Computed values

When B2 CoZr is calculated with revTPSS, the total magnetic moment per atom is 0.49 μB per atom. When MgMn6Ga3As3 [P-6m2] (+2.4% biaxial strain in the (0001) plane) is calculated with PBE, the total magnetic moment per atom is 1.00 μB per atom. We ran PBE on Ni5BaAs3 [Cmcm, No. 63] and found that its total magnetic moment per atom is 0.00 μB per atom. We ran PBE+D3(BJ) on ordered TiCl1.5I1.5 [Amm2, No. 38] and found that its total magnetic moment per atom is 0.04 μB per atom. We ran PBEsol on Co4CrTi [F-43m, No. 216] ((001) biaxial strain, ε = -0.75%) and found that its total magnetic moment per atom is 1.10 μB per atom. When ZrV3Ru2B [Fd-3m] is calculated with PBE, the total magnetic moment per atom is 0.00 μB per atom. We ran RPBE on Co3O2F4 [Pmn21, No. 31] (remark: not the ground state) and found that its total magnetic moment per atom is 0.78 μB per atom. We ran rSCAN on Bi4Co6Li [P-6m2, No. 187] and found that its total magnetic moment per atom is 0.77 μB per atom. We ran r2SCAN on CuNdLaO4 [I4mm, No. 107] and found that its total magnetic moment per atom is 0.40 μB per atom. We ran PBEsol on PtCoCuAl [Pmmm] (at 9 GPa) and found that its total magnetic moment per atom is 0.19 μB per atom. We ran PBEsol on ordered Ta0.5Nb0.5Co2 [P-6m2, No. 187] ((0001) biaxial strain, ε = -2.4%) (remark: doubtful) and found that its total magnetic moment per atom is 0.02 μB per atom. We ran PBEsol on CdMnSb2S2 [Pm, No. 6] and found that its total magnetic moment per atom is 0.45 μB per atom. We ran r2SCAN+rVV10 on MnPb2N2 [I4/mmm, No. 139] and found that its total magnetic moment per atom is 0.62 μB per atom. We ran AM05 on AgRu [Cmmm, No. 65] (under an applied pressure of 9 GPa) and found that its total magnetic moment per atom is 0.00 μB per atom. We ran PBEsol on AlMn [Pm-3m, No. 221] and found that its total magnetic moment per atom is 0.92 μB per atom. When gaspéite (NiCO3) (+2% [11-20] uniaxial strain) is calculated with PBEsol, the total magnetic moment per atom is 0.00 μB per atom. We ran PBEsol on Cu2AgCo2 [C2/m, No. 12] (-1% [001] uniaxial strain) and found that its total magnetic moment per atom is 0.65 μB per atom. We ran PBE+U on La2TlCoO6 [P21/c] and found that its total magnetic moment per atom is 0.00 μB per atom. When PtCrTe4 [P2/m, No. 10] is calculated with r2SCAN, the total magnetic moment per atom is 0.46 μB per atom. When NiCo [Pm-3m, No. 221] is calculated with revTPSS, the total magnetic moment per atom is 1.18 μB per atom. Experiment gives NiCo (Fm-3m) a saturation moment per atom of 1.2 μB (extrapolated to 0 K and infinite field, magnetic induction). When NiWZr [Imma, No. 74] (magnetic ordering: ferromagnetic) is calculated with PBEsol, the total magnetic moment per atom is 0.00 μB per atom. We ran r2SCAN on SnZnCu2O4 [P-3m1, No. 164] (under an applied pressure of 8 GPa) and found that its total magnetic moment per atom is 0.07 μB per atom. When Rh2FeCr [I4/mmm, No. 139] is calculated with r2SCAN, the total magnetic moment per atom is 1.32 μB per atom. When V2HgP4O14 [P-1, No. 2] (-3% equibiaxial strain in (010), other strain components zero) is calculated with PBE, the total magnetic moment per atom is 0.12 μB per atom.